{"formula": "pristine Rh(111)", "case": "surface Rh atom (bonded to 9 Rh, and to O of the adsorbate; 0.1 Å above the adsorbate-free surface's top heavy atom) beside intact adsorbed iPrOH, coverage = 1.01/nm2", "xc": "r2SCAN ΔSCF on r2SCAN+rVV10 geometries", "BE(Rh 3d5/2) relative to the Fermi edge with single-line experimental calibration [eV]": 307.03, "Rh 3d5/2 CLS relative to the substrate component [eV]": -0.19, "Rh 3d5/2 initial-state shift vs. the substrate line [eV]": -0.25, "core-hole screening contribution to the Rh 3d5/2 BE shift relative to the substrate signal [eV]": 0.06}